Simulation summary

tetragonal Al2SiS(110) surface (I-42d, #122), 15.7 Å film by DFT (LDA) → EA 4.61 eV
tetragonal ordered Cd0.8Zn0.2Se0.2Te0.8(100) surface (I-4m2, #119), 4.5 Å film by DFT-r2SCAN → ionisation energy 5.59 eV
rhombohedral BaReF6(11-20) surface (R-3m, #166), 7.5 Å film by DFT-r2SCAN → surface energy γ 0.26 J m-2
hexagonal Hf4GePN2 (P-6m2, #187), neutral interstitial He, 32-atom cell by rMS-RPBEl → density of states N(E) averaged over approximately EF ± 0.4 eV 0.307 states/eV per atom